Calculated properties

At the r²SCAN level, the (40-41) twin boundary in WC-type WC (remark: a lower structure may exist) shows a d_min(C-C) of 1.43 Å, a C-W distance of closest approach of 2.03 Å and a d_min(W-W) of 2.54 Å.